ClHfN (R3̄m), (0001) in-plane biaxial strain of +2.4% by rev-vdW-DF2 → E_strain 14.57 meV/atom, direction-averaged in-plane stress σip (positive for tension) 5.630 GPa
LiPF6 (R-3), +3% biaxial strain in the (0001) plane, other dimensions held by PBE+D4 → E_strain 0.713 meV/atom, direction-averaged in-plane stress σip (positive for tension) 1.142 GPa
Hf3NbO8 (Amm2), +2.25% biaxial strain in the (001) plane by CHGNet 0.3.0 (machine-learned potential) → E_strain 14.97 meV/atom, direction-averaged in-plane stress σip (positive for tension) 9.575 GPa
L10 FePt, (110) in-plane biaxial strain of -1.5% by MEAM (force field) (remark: not the ground state) → E_strain 3.764 meV/atom, direction-averaged in-plane stress σip (positive for tension) -3.155 GPa
PdTi₂Zn (P4/mmm), (001) in-plane biaxial strain of +1% by MACE-MPA-0 (machine-learned potential) → E_strain 1.055 meV/atom, direction-averaged in-plane stress σip (positive for tension) 1.073 GPa
GaSc2AlB2N6 (Cm), +2% uniaxial strain along [100], other dimensions held by PET-MAD-S 1.6 (machine-learned potential) → E_strain 3.301 meV/atom, axial stress under uniaxial loading (tensile positive) 5.028 GPa
ordered AlTe₀.₅Se₀.₂₅S₀.₂₅ (P3m1), (0001) in-plane biaxial strain of -1.5% by r2SCAN+D4 → E_strain 4.363 meV/atom, direction-averaged in-plane stress σip (positive for tension) -1.715 GPa
CdLi₂Mn₃O₈ (R3̄m), (112̄0) in-plane biaxial strain of -1.5% by MACE-MPA-0 (machine-learned potential) → E_strain 2.965 meV/atom, direction-averaged in-plane stress σip (positive for tension) -2.674 GPa
Ge₃N₈Si₂Zr (C2), (001) in-plane biaxial strain of -3% by PET-OMAD-S (machine-learned potential) → E_strain 22.75 meV/atom, direction-averaged in-plane stress σip (positive for tension) -11.32 GPa
Ge₇Si₅ (P3m1), +3% (101̄0) biaxial strain, out-of-plane dimension fixed by PBEsol → E_strain 21.84 meV/atom, direction-averaged in-plane stress σip (positive for tension) 5.123 GPa
C (Fd-3m), +5.4% shear strain between [110] and [001] by MEAM (force field) → E_strain 23.45 meV/atom, shearing stress (τ) 24.71 GPa
MoSeTe (R3m), (0001) in-plane biaxial strain of +2.4% by PBE+D3(BJ) → E_strain 13.07 meV/atom, direction-averaged in-plane stress σip (positive for tension) 4.040 GPa
GaS, free-standing 2D crystal, biaxially strained in plane by +1.5% by PBEsol → E_strain 3.572 meV/atom, mean in-plane stress (σxx + σyy)/2 (negative in compression) 1.380 N/m
Br₃Zr (P6₃/mcm), (112̄0) in-plane biaxial strain of +0.8% by optB88-vdW → E_strain 0.788 meV/atom, direction-averaged in-plane stress σip (positive for tension) 0.437 GPa
GeSiO4 (C2221), +1% uniaxial strain along [001] by PET-OMAD-S (machine-learned potential) → E_strain 0.156 meV/atom, axial stress under uniaxial loading (tensile positive) 0.364 GPa
TiSiO4 (Cmmm), -2% biaxial strain in the (001) plane by rigid-ion Morse (force field) → E_strain 11.20 meV/atom, direction-averaged in-plane stress σip (positive for tension) -9.940 GPa
rutile O₂Sn, +1.5% [001] uniaxial strain by SevenNet-0 (machine-learned potential) → E_strain 2.102 meV/atom, axial stress under uniaxial loading (tensile positive) 3.560 GPa
GaInO₄Zn (R3m), (0001) in-plane biaxial strain of -1% by PBE → E_strain 2.109 meV/atom, direction-averaged in-plane stress σip (positive for tension) -2.625 GPa
ordered BaZr₀.₅Ti₀.₅O₃ (Pmm2), +1.5% [001] uniaxial strain by r2SCAN → E_strain 1.551 meV/atom, axial stress under uniaxial loading (tensile positive) 2.529 GPa
ordered Cd₀.₂₅Hg₀.₇₅Se (P4̄3m), (001) in-plane biaxial strain of -1.5% by PBEsol → E_strain 1.556 meV/atom, direction-averaged in-plane stress σip (positive for tension) -0.587 GPa
ordered W₀.₅Mo₀.₅S₂ (P6̄m2), (0001) in-plane biaxial strain of +2% by PBE+D3(BJ) → E_strain 11.82 meV/atom, direction-averaged in-plane stress σip (positive for tension) 5.461 GPa
ordered Ga₀.₅Al₀.₅N (R3m), +2.25% [112̄0]/[11̄00] shear strain by SevenNet-0 (machine-learned potential) → E_strain 2.001 meV/atom, shearing stress (τ) 2.550 GPa
B2 MnNi, (110) in-plane biaxial strain of -1.2% by MEAM (force field) (remark: not the ground state) → E_strain 2.599 meV/atom, direction-averaged in-plane stress σip (positive for tension) -3.057 GPa
Zr2Sn3Se10 (C2/m), +2% biaxial strain in the (100) plane by PBE+D3(BJ) → E_strain 5.078 meV/atom, direction-averaged in-plane stress σip (positive for tension) 1.590 GPa
Fe₂Ni₂PdPt (P2/m), +0.75% [001]/[010] shear strain by MACE-MPA-0 (machine-learned potential) → E_strain 0.161 meV/atom, shearing stress (τ) 0.516 GPa
cubic O₃W, (110) in-plane biaxial strain of +1.6% by WC → E_strain 9.840 meV/atom, direction-averaged in-plane stress σip (positive for tension) 6.928 GPa
Ag₂BaTe₄Zr (Cmm2), +3% axial strain along [100] at fixed cross-section by PBE → E_strain 3.708 meV/atom, axial stress under uniaxial loading (tensile positive) 1.094 GPa
HfNiSi2 (Pmn21), +2.25% biaxial strain in the (001) plane, other dimensions held by PET-OMat-S (machine-learned potential) → E_strain 15.02 meV/atom, direction-averaged in-plane stress σip (positive for tension) 7.099 GPa
C15 Co₂Ta, +3.6% [001] uniaxial strain by EAM (force field) → E_strain 7.903 meV/atom, axial stress under uniaxial loading (tensile positive) 5.433 GPa
zircon (O₄SiZr), (100) in-plane biaxial strain of +1% by PET-OMAD-S (machine-learned potential) → E_strain 3.384 meV/atom, direction-averaged in-plane stress σip (positive for tension) 4.860 GPa
IrSnO4 (Cmmm), +3% biaxial strain in the (100) plane by MACE-MPA-0 (machine-learned potential) → E_strain 25.07 meV/atom, direction-averaged in-plane stress σip (positive for tension) 10.45 GPa
C₂NaO₆Y (C2), -0.8% [100] uniaxial strain by MACE-MPA-0 (machine-learned potential) → E_strain 0.201 meV/atom, axial stress under uniaxial loading (tensile positive) -0.631 GPa